First-principles data

With GGA-PBE, we obtain for Cu3O4 (Pm-3n) a net magnetic moment of 0.00 μB per atom.